Simulation summary

SG4 predicts that NiPtCuAl3 (#25) has a volume of 15.8 Å³ per atom.

HSE06+D3 predicts that ordered In0.5Al0.5Cl3 (#5) has a volume of 25.4 Å³ per atom.

AM05 predicts that BaPtZnGa2 (#119) has a volume of 21.1 Å³ per atom.

r²SCAN gives CsSrBi (#129) (at a pressure of 3 GPa) a volume of 43.6 Å³ per atom.

GGA-PBEsol predicts that Sr4PdAu3 (#25) ([001] axis strained uniaxially by +0.75%) has a volume of 28.1 Å³ per atom.

PET-OMat-S (machine-learned potential) predicts that Ru3NiCo3 (R3m) has a volume of 12.3 Å³ per atom.

GGA-PBEsol gives Hf2RhHg3 (#99) a volume of 19.5 Å³ per atom.

GGA-PBEsol predicts that MgLa3Ce3Sn (#115) has a volume of 28.4 Å³ per atom.

rVV10 gives WMo2NbSe8 (P3m1) a volume of 21.7 Å³ per atom.

HSE06 predicts that Pd5NiGe4 (#6) ([100] axis strained uniaxially by -0.75%) has a volume of 15.3 Å³ per atom.

GGA-PBEsol predicts that Al8N4AsP3 (#8) ([010] axis strained uniaxially by +2.25%) has a volume of 15.0 Å³ per atom.

MACE-MPA-0 (machine-learned potential) gives ordered Hf0.5Zr0.25Ti0.25O2 (#111) (-1% biaxial strain parallel to (001)) a volume of 10.9 Å³ per atom.